First-principles data

| Formula | Case | Functional | Remark | Result |
|---|---|---|---|---|
| interstitial H in a stack of amorphous Al2O3 between Mo(110) electrodes with 6.2 more O per nm² | 6.8 Å from the electrode's outer plane at interface 1, in the amorphous Al2O3, 8.9×10¹³ per cm² | LAK | one site in one model; a lone defect's would differ; only one void was searched; not checked against measurements | formation energy with EF at the electrode Fermi level, relative to H₂ molecules 0.40 eV |
| La on Ti's site in a stack of monoclinic HfO2(010) between TiN(001) electrodes with 3.7 more O per nm² | in the electrode's outer plane at interface 1, at a site bonded to 5 N + 1 O, 9.4×10¹³ per cm² | PBEsol | one site in one model; not checked against measurements | defect formation energy at the Fermi energy of the electrode relative to double-hcp lanthanum and hcp titanium 1.60 eV |
| interstitial H in a stack of amorphous ZrO2 between TiN(001) electrodes with 5.2 more O per nm² | 2.0 Å from the electrode's outer plane at interface 1, 8.6×10¹³ per cm² | r2SCAN | one site in one model; not checked against measurements | formation energy with EF at the electrode Fermi level, relative to H₂ molecules 0.05 eV |
| O on N's site in a stack of orthorhombic Hf0.5Zr0.5O2 between TiN(111) electrodes | 3.5 Å inside the electrode from interface 1, at a site bonded to 6 Ti, 6.3×10¹³ per cm² | HSE06 | one site in one model; run without spin; not checked against measurements | defect formation energy at the electrode Fermi level, referenced to O₂ and N₂ molecules -1.60 eV |
| one La atom replacing Zr in the W(001)/o-Hf₀.₅Zr₀.₅O₂/W(001) structure | sheet concentration 7.5×10¹³/cm², in orthorhombic Hf₀.₅Zr₀.₅O₂ at a position bonded to 7 oxygen atoms, 8.1 Å off the electrode's outermost atomic layer at interface 2 | LAK | one site in one model; not checked against measurements | defect formation energy at the Fermi energy of the electrode relative to double-hcp lanthanum and hcp zirconium 0.55 eV |
| V_O in a TaN(001)-electrode stack of amorphous HfO₂ | N = 8.0×10¹³ cm⁻², 2.1 Å from the electrode's outermost plane at interface 1, site with 3 Hf and 1 Ta bonds | PBEsol | one site in one model; not checked against measurements | formation energy with EF at the electrode Fermi level, relative to O₂ molecules 6.08 eV; scavenging energy for moving this site's O to an interstitial site inside the electrode (negative = favourable) 5.38 eV; O scavenging energy, site to pre-existing electrode N vacancy (negative if favorable) 3.87 eV; interface segregation energy of O from this site, nearer interface (negative if favourable) 1.14 eV |
| Mo on Hf's site in a stack of monoclinic HfO2(010) between Mo(110) electrodes | N = 9.4×10¹³ cm⁻², 2.2 Å from the electrode's outermost plane at interface 1, site with 1 Mo and 5 O bonds | PBEsol | one site in one model; includes a wider rearrangement of the stack; not checked against measurements | formation energy at the electrode's Fermi level (against bcc Mo and hcp Hf) 3.56 eV |
| substitutional N at the O site in an amorphous Ta₂O₅ stack between TiN(001) electrodes with 5.2 extra O/nm² | interface 1, a-Ta₂O₅ side, 9.9 Å from the electrode's surface plane, site bonded to 2 Ta, 8.6×10¹³ /cm² | LAK | one site in one model; not checked against measurements | defect formation energy at the electrode Fermi level, referenced to N₂ and O₂ molecules 3.51 eV |
| interstitial O in a stack of amorphous HfO2 between Ti3AlC(001) electrodes | 9.1 Å from the electrode's outer plane at interface 1, in the amorphous HfO2, 7.2×10¹³ per cm² | HSE06 | one site in one model; includes a wider rearrangement of the stack; a lone defect's would differ; run without spin; only one void was searched; not checked against measurements | formation energy with EF at the electrode Fermi level, relative to O₂ molecules -4.46 eV |
| Ru on Al's site in a stack of amorphous Al2O3 between Ru(0001) electrodes | 2.0 Å from the electrode's outer plane at interface 1, at a site bonded to 3 O + 2 Ru, 10.5×10¹³ per cm² | LAK | one site in one model; far spins add noise; not checked against measurements | formation energy at the electrode's Fermi level (against hcp Ru and fcc Al) 4.06 eV |
| O_i in the W(110)/a-SiO₂/W(110) stack with 1.8 excess O per nm² | interface 1, 3.6 Å on the electrode side, density per area 8.8×10¹³ cm⁻² | HSE06 | one site in one model; not checked against measurements | formation energy with EF at the electrode Fermi level, relative to O₂ molecules 0.86 eV |
| Ti vacancy in a stack of amorphous SiO2 between TiN(001) electrodes with 1.7 more O per nm² | electrode plane in contact with the oxide, interface 1, first shell of 5 N, defect coverage 8.6×10¹³ cm⁻² | HSE06 | one site in one model; a hybrid's energy for a metal is a doubtful reference; not checked against measurements | formation energy at the electrode's Fermi level (against hcp Ti) 3.36 eV |
| O vacancy in W(110)/m-HfO₂(010)/W(110) with Δn_O = +5.6 nm⁻² | 9.0 angstrom from the electrode's outer atomic plane at interface no. 1, inside monoclinic HfO₂, bonding partners 3 Hf, 9.4×10¹³ per square centimetre | HSE06 | one site in one model; not checked against measurements | formation energy with EF at the electrode Fermi level, relative to O₂ molecules 6.57 eV; scavenging energy for moving this site's O to an interstitial site inside the electrode (negative = favourable) 7.13 eV; interface segregation energy of O from this site, nearer interface (negative if favourable) 2.78 eV |
| an N vacancy in a stack of amorphous Al2O3 between TiN(001) electrodes with 5.2 more O per nm² | 4.3 Å inside the electrode from interface 1, at a site bonded to 6 Ti, 8.6×10¹³ per cm² | r2SCAN | one site in one model; not checked against measurements | formation energy with EF at the electrode Fermi level, relative to N₂ molecules 3.25 eV |
| La on Al's site in a stack of amorphous Al₂O₃ between W(110) electrodes with 6.2 more O per nm² | interface 1, a-Al₂O₃ side, 9.5 Å from the electrode's surface plane, site bonded to 5 O, 8.8×10¹³ /cm² | LAK | one site in one model; includes a wider rearrangement of the stack; not checked against measurements | formation energy at the electrode's Fermi level (against double hcp La and fcc Al) -0.79 eV |
| an N vacancy in a stack of amorphous Al2O3 between TaN(001) electrodes with 4.8 more O per nm² | in the electrode's outer plane at interface 1, at a site bonded to 5 Ta, 8.0×10¹³ per cm² | r2SCAN | one site in one model; includes a wider rearrangement of the stack; not checked against measurements | formation energy with EF at the electrode Fermi level, relative to N₂ molecules 2.23 eV |